rhombohedral BaSrZnAl (R3m), neutral Ba antisite on the Sr site (Ba(Sr)), 28-atom supercell / GGA-PBEsol / density of states within about 0.4 eV of the Fermi level: 1.015 states/eV per atom
trigonal TaMoS2Se2 (P3m1) / r2SCAN+D3(BJ) / density of states within about 0.4 eV of the Fermi level: 0.338 states/eV per atom